Calculated properties

[r2SCAN molecular dynamics] clean (110) surface of In0.5Ga0.5As, recoil ejection of In from the surface, one trajectory, In atom with 3 In-As bonds to the surface, 0.71 Å down from the highest atom, given 9.646 eV at 50° from the outward surface normal, random unshadowed azimuth, cell area 1.46 nm², T = 0 K (remark: may be off, as the trajectory didn't conserve energy well): greatest force pulling the In back = 1.49 eV/Å, rise of the In at the greatest force = 0.71 Å, angle of its flight from the normal (as the In comes clear) = 67 degrees, kinetic energy of its lateral motion (as the In comes clear) = 3.91 eV, kinetic energy of the slab (as the In comes clear) = 0.71 eV, largest displacement in the slab (as the In comes clear) = 0.99 Å